Computed values

We ran HSE06 on CdHgZn2S4 (cadmium mercury zinc sulfide) in R3m and found that its a-axis length is 3.994 Å, its c is 39.52 Å, its calculated density is 5.221 g cm⁻³ and its mean distance to the closest neighbouring atom is 2.401 Å.